Calculated properties

CH<sub>3</sub>CH<sub>2</sub>I on Ni(111) by rev-vdW-DF2 (remark: this method missed its lab check on binding energies) -> free energy of adsorption with harmonic vibrational contributions at 200 °C and 10 Pa 0.11 eV, free energy of adsorption with harmonic vibrational contributions at 300 °C and 10 Pa 0.35 eV, free energy of adsorption with harmonic vibrational contributions at 400 °C and 10 Pa 0.59 eV
second transition state in the aqueous cleavage of the Si-N bond of Si(NH2)(OH)2-N(SiH3)2 (a cluster model of silicon nitride) by acid hydrolysis with H3O⁺, 3 further explicit waters, etchant at 1 mol/L, associative path; at this point: H transfer by B3LYP-D4/C-PCM -> Si-N bond distance (bond to the leaving group) 1.749 Å, imag. freq. (abs. value) 490 cm-1
ZrCp(NMe2)3 adsorbed on hydroxylated monoclinic HfO2(-111), with 2.3 terminal OH and 2.3 bridging OH per nm², coverage 0.76 per nm², intact by RPBE-D3//r²SCAN+rVV10 (remark: not checked against measurements) -> E<sub>slab</sub>+ads − E<sub>slab</sub> − E<sub>ads</sub>,free -1.33 eV
Ru(0001), with a quarter layer of O in hcp hollows (2×2), Si atom (in C2H6ClSi; bonded to 2 C and Cl, and to O of the surface) of reacted SiMe2Cl2 (split into C2H6ClSi (on O and Ru) and Cl (on Ru)), coverage 0.99 per nm² by r²SCAN+rVV10 (remark: other products may be lower) -> d(Si–C) 1.84 Å, d(Si–Cl) 2.14 Å, r(Si_ads–O_surf) 1.62 Å, height above the topmost non-hydrogen atom of the adsorbate-free surface 1.9 Å
amorphous 3:1:2 indium-gallium-zinc oxide, O atom (bonded to 1 In, 1 Ga and 2 Zn at 1.85 to 2.39 Å), defect-free, quenched sample 3 by r2SCAN (remark: such values missed their lab check; a learned potential made the glass) -> ¹⁷O NMR quadrupolar coupling parameter C_Q -3.81 MHz, quadrupolar asymmetry parameter η<sub>Q</sub> 0.88
oxygen vacancy near the a-HfO<sub>2</sub>/a-In<sub>3</sub>GaZn<sub>2</sub>O<sub>8</sub> interface, 1.7 Å into the amorphous In3GaZn2O8 from interface 1, at a site bonded to 1 Ga + 2 In + 1 Zn by HSE06 (remark: one site in one model; the glass itself may hold the carrier; a nearby site is lower; a lower state of another sort isn't counted; a lower structure may be missing; this method missed its lab check) -> +2/0 trap level above the valence band edge of amorphous In<sub>3</sub>GaZn<sub>2</sub>O<sub>8</sub> 1.84 eV, trap depth below the conduction band of amorphous In<sub>3</sub>GaZn<sub>2</sub>O<sub>8</sub>, +2/0 transition 0.43 eV, +2/0 trap level above the valence band edge of amorphous HfO<sub>2</sub> 2.18 eV, trap depth below the conduction band of amorphous HfO<sub>2</sub>, +2/0 transition 3.37 eV
amorphous In-Zn-O with In:Zn = 1:3, Zn atom (bonded to 4 O; 3.00 Å from the defect) at interstitial H (charge -1; as H on metal; nearest metals Zn at 1.6 Å, Zn at 1.9 Å, In at 2.7 Å, Zn at 2.9 Å and Zn at 2.9 Å) by r2SCAN (remark: such values missed their lab check; a learned potential made the glass; usually not the lowest form at this charge; includes a lasting rearrangement of the glass) -> ⁶⁷Zn C_Q -13.9 MHz, quadrupolar asymmetry parameter η<sub>Q</sub> 0.55
elementary step Co(CO)<sub>2</sub>(NO)* + * → Co(CO)(NO)* + CO* on Co(0001) by RPBE//rev-vdW-DF2 (remark: this method puts whole depositions too far uphill; a ligand is bound by another atom than usual) -> energy of reaction with all species adsorbed separately 0.39 eV
gaseous PBr, name: phosphorus monobromide by binary-encounter-Bethe (BEB) theory on Hartree-Fock orbitals with an ωB97M-V threshold (remark: not checked against measurements) -> total electron-impact ionization cross section at the peak 7.82 Å², electron energy at which the ionization cross section peaks 58 eV
Cu [Fm-3m], S-S pair (S on Cu's site), 108-site supercell, 3.58 Å apart, on lattice sites 3.57 Å apart, sharing 4 host neighbours by RPBE on rescaled r²SCAN geometries (remark: the same calculation in r2SCAN missed its lab check on indium's pairs in Cu and Ag; the interaction reaches far, so further shells and periodic images may matter) -> E<sub>b</sub> (positive if bound) 0.125 eV
clean (110) surface of tungsten, reaction Mo(PhEt)2 → C16H19Mo* + H* (by C-H scission; Mo(PhEt)2 = bis(ethylbenzene)molybdenum) at a full inhibitor layer of aniline (bound by aniline → C6H6N* + ½ H2; 2.0 per nm²), 1.48 nm² cell by r²SCAN+rVV10 (remark: not checked against measurements; a structure isn't fully relaxed) -> ΔE<sub>TS</sub> (vs. separated reactants) -0.78 eV, ΔE‡ shift of the TS level by the inhibitor (inhibited − uninhibited, best site on each) 3.12 eV, reaction energy from the separated reactants to the adsorbed products -1.45 eV
amorphous 5:1:3 indium-gallium-zinc oxide, O atom (bonded to 2 In and 2 Zn; 3.96 Å from the defect) at interstitial H (charge -1; as a hydroxyl; nearest metals Zn at 2.4 Å, In at 2.6 Å, Zn at 2.6 Å, In at 2.7 Å and Zn at 2.9 Å) by r2SCAN (remark: not checked against measurements; a learned potential made the glass; it may ionize in a larger cell; metals trap two of the electrons, and in HSE06 such forms are almost never as stable as charge +1; includes a lasting rearrangement of the glass; without the cell's charged background, about 0.2 eV higher per unit of positive charge; with the core hole its sign may differ) -> ΔE<sub>B</sub>(O 1s, initial state) with respect to the pristine-film O average -0.24 eV, O 1s BE shift (initial state only, same atom, defective minus pristine) -0.49 eV
gas-phase ion-pair formation e⁻ + FeCpEt(CO) → FeCp(CO)⁺ + C2H5⁻ + e⁻ by ωB97M-V//ωB97X-D3(BJ) (remark: not checked against measurements; a ground state's spin is unsure) -> minimum energy thermochemically required for the reaction at 0 K 8.88 eV
Mo [Im-3m, No. 229], cleavage on the (110) plane, cut between atomic planes 2.23 Å apart by r²SCAN+rVV10 on r²SCAN geometries (remark: not checked against measurements) -> relaxed work of separation W<sub>sep</sub> in the 1×1 surface cell (both surfaces combined) 6.68 J/m^2, sum of the unrelaxed surface energies of the two cleavage faces (γ<sub>1</sub> + γ<sub>2</sub>) 6.87 J/m^2, maximum traction under rigid separation (estimated at the r2SCAN peak-traction opening) 41.0 GPa
gaseous SiF(OMe)3, name: fluorotrimethoxysilane by binary-encounter-Bethe (BEB) theory on Hartree-Fock orbitals with an ωB97M-V threshold (remark: not checked against measurements) -> rate coefficient for ionization by electron impact (Maxwell–Boltzmann distribution, k_BT_e = 2 eV) 1.5e-16 m³/s, rate coefficient for ionization by electron impact (Maxwell–Boltzmann distribution, k_BT_e = 3 eV) 1.5e-15 m³/s, rate coefficient for ionization by electron impact (Maxwell–Boltzmann distribution, k_BT_e = 5 eV) 1.3e-14 m³/s, rate coefficient for ionization by electron impact (Maxwell–Boltzmann distribution, k_BT_e = 10 eV) 8.2e-14 m³/s
surface of dried amorphous SiO<sub>2</sub>, with exposed Si atoms under strain and 1.4 free OH per square nanometre, surface O atom (bonded to Si, and to Hf of the adsorbate; 0.3 Å below the adsorbate-free surface's top heavy atom; one of 2 alike) beside reacted Hf(OMe)4 (split into C3H9HfO3 (on O and Si) and CH3O (on Si)), coverage 0.69 per nm² by r²SCAN ΔSCF on r²SCAN+rVV10 geometries (remark: its lab check passed, but had no case like this; one small patch, and a learned potential made the glass; the surface is metastable, as it has a lower form; other products may be lower) -> E<sub>B</sub>(O 1s) (adsorbate-free surface E<sub>vac</sub> = 0, calibrated to one experimental line) 536.27 eV, ΔBE(O 1s) vs. the substrate peak -1.90 eV, initial-state O 1s chemical shift referenced to the substrate signal -1.40 eV, O 1s XPS shift due to final-state effects, measured from the substrate's own peak -0.50 eV